Computed values

crystal & symmetry & case & functional & result \\
\hline
W$_{3}$MoSe$_{7}$Te & Cm & - & GFN1-xTB (tight binding) & theoretical smallest direct gap 1.330 eV \\
ilmenite-type AgBiO$_{3}$ & - & -0.8% biaxial strain in the (0001) plane & GGA-PBEsol & energy relative to the unstrained cell 0.983 meV/atom; mean in-plane stress, positive in tension -1.349 GPa \\